First-principles data

aqueous-phase reaction between HCl and GeH2(OH)(SiH3) forming H2O and GeH2Cl(SiH3), pure water as a continuum only, non-dissociated solutes at 1 mol/L; PBE0-D3(BJ)/SMD//B3LYP-D4 (remark: checked against only a few measurements); free-energy change ΔG from reactants to products at 25 °C -58.0 kJ mol⁻¹
wurtzite Al0.67Sc0.33N with Y on 8.33% of the cation sites, (0001) film at +1% biaxial strain, one quasi-random Al28Sc16Y4N48 cell; DFT (LDA) (remark: not checked against measurements); cell length a 3.343 Å; lattice constant c 4.848 Å